samarium vanadate (SmVO4) (I4_1/amd) by r2SCAN → mean O 1s core-level shift due to screening 1.39 eV
C4H5O2N3 (P1) by r2SCAN → mean O 1s core-level shift due to screening 2.32 eV
CuK3O8W2 (P-1), element: O by r2SCAN → mean O 1s core-level shift due to screening 1.69 eV
FKN2O5 (Amm2), element: O by r2SCAN → mean O 1s core-level shift due to screening 3.10 eV
Ge2MgO8Sr3 (C2/c), element: O by r2SCAN → mean O 1s core-level shift due to screening 2.06 eV
Cu4Mg3Ta2O10 (C2/m), element: O by r2SCAN → mean O 1s core-level shift due to screening 1.57 eV